Calculated properties

Co2PdNi5 (R3m), (11-20) surface, 6.3 Å film; GGA-PBEsol; surface energy: 2.44 J/m²
Sr2Cu4AsSb3 (#115), neutral Sr vacancy, 30-atom cell, chemical potentials of the pure elements; r2SCAN+SOC (remark: doubtful: it includes the strain energy of another functional's geometry); E_form: 3.59 eV